GGA-PBEsol run on Al3Hf (space group I4/mmm), antisite disorder, D022 structure, long-range order parameter 0.00, where 1 is ordered and 0 random (remark: a cell changed shape, which a film might not allow) finished: typical Hf–Hf nearest-neighbor distance = 2.97 Å, typical separation of Hf from its nearest Al neighbour = 2.81 Å, typical Al–Al nearest-neighbor distance = 2.74 Å
GGA-PBEsol run on HfN (space group Fm-3m), random vacancies on the Hf sublattice, 12% of Hf sites, equivalent to 5.8 per 100 total lattice sites finished: typical Hf–Hf nearest-neighbor distance = 3.09 Å, typical separation of Hf from its nearest N neighbour = 2.17 Å, typical N–N nearest-neighbor distance = 3.05 Å
GGA-PBEsol run on HfSi (space group Pnma), random vacancies on the Hf sublattice, 12% of Hf sites, equivalent to 6.2 per 100 total lattice sites finished: typical Hf–Hf nearest-neighbor distance = 3.29 Å, typical separation of Hf from its nearest Si neighbour = 2.67 Å, typical Si–Si nearest-neighbor distance = 2.41 Å